crystal; symmetry; system; theory; result
Pb2Se11; P2_1; (001) surface plane; r²SCAN+rVV10; valence band maximum below the vacuum level 5.2 eV
KBaTlGe; F-43m; -; DFT-r2SCAN; calculated band gap E_g 0.0 eV
CaNbO3; Pnma; wavelength: 633, thickness: 10; DFT-r2SCAN; "a* 53; CIE b* 20; C* (CIE L*C*h) 57; solar absorption efficiency of a flat surface 49 %; visible light transmission (VLT) at 10 nm film thickness 96 %; width of the spectral range with hyperbolic behavior 0.00 eV"
Rb3BaYZrSb4; P1; -; DFT-r2SCAN; net magnetization 0.0 μB/atom